Compound; Space group; Case; Theory; Remark; Result
BaAuSn; -; slab model of the (11-20) surface, thickness of about 12 Å, with substitution of the outermost Sn by Pb; DFT (r2SCAN); -; density of states within about 0.2 eV of the Fermi level 0.533 states/eV per atom
orthorhombic Ti3Ni; Cmcm, No. 63; -; DFT-PBEsol; -; density of states within about 0.2 eV of the Fermi level 1.065 states/eV per atom
Ca2Cu2Ga; Immm; (100) surface, 6.3 Å film; DFT (r2SCAN); doubtful; density of states within about 0.2 eV of the Fermi level 0.552 states/eV per atom
tetragonal MgPd5Ag4; P4/mmm, No. 123; (110) slab, t_film = 8.9 Å; vdW-DF-C09; -; density of states within about 0.2 eV of the Fermi level 0.344 states/eV per atom
PdAu3In2; C2/m; (100) surface, 5.9 Å film; BEEF-vdW; -; density of states within about 0.2 eV of the Fermi level 0.287 states/eV per atom
tetragonal La5Cu4Zn; P4/mmm, No. 123; (101) slab, t_film = 7.1 Å; r²SCAN+rVV10; doubtful; density of states within about 0.2 eV of the Fermi level 0.991 states/eV per atom
orthorhombic Ti6RuCu5; Cmm2, No. 35; (010) slab, t_film = 6.5 Å; r²SCAN+rVV10; -; density of states within about 0.2 eV of the Fermi level 0.726 states/eV per atom
orthorhombic CrIr3; Pmmn, No. 59; (100) slab, t_film = 8.5 Å; DFT (r2SCAN); -; "density of states within about 0.2 eV of the Fermi level 0.982 states/eV per atom; spin polarisation near the Fermi level 17.52 %; largest spin moment on one atom 3.059 μB"
monoclinic Ag4Zn; C2/m, No. 12; (100) slab, t_film = 9.5 Å; r²SCAN+SOC; -; density of states within about 0.2 eV of the Fermi level 0.284 states/eV per atom
trigonal Cu2Al3; P-3m1, No. 164; -; DFT (r2SCAN); -; density of states within about 0.2 eV of the Fermi level 0.214 states/eV per atom
LaYPdCu; F-43m; -; DFT-PBEsol; -; "density of states within about 0.2 eV of the Fermi level 0.828 states/eV per atom; shear modulus (Hill average) 22.40 GPa; Young's modulus (Hill average) 61.32 GPa; elastic constant C11 110.1 GPa; elastic constant C12 61.71 GPa; elastic constant C44 21.28 GPa"
hexagonal FePt2; P6_3/mmc, No. 194; -; DFT (LDA); -; "density of states within about 0.2 eV of the Fermi level 0.840 states/eV per atom; spin polarisation near the Fermi level -59.69 %; largest spin moment on one atom 3.056 μB"
ZrPd2Al5; I4/mmm; -; r²SCAN+D3(BJ)-ATM; -; density of states within about 0.2 eV of the Fermi level 0.187 states/eV per atom
Sc3RhNi2Sn3; -; slab model of the (10-10) surface, approximately 13 Å thick, indexed in the ordered unit cell, with Hf on the outermost Sc sites; DFT (r2SCAN); -; density of states within about 0.2 eV of the Fermi level 0.592 states/eV per atom
Y4SnC2Bi; P-6m2; (11-20) surface, 5.4 Å film; HISS; -; density of states within about 0.2 eV of the Fermi level 0.420 states/eV per atom
monoclinic Sc5Co; C2/m, No. 12; (100) slab, t_film = 5.1 Å; DFT-PBEsol; -; density of states within about 0.2 eV of the Fermi level 1.489 states/eV per atom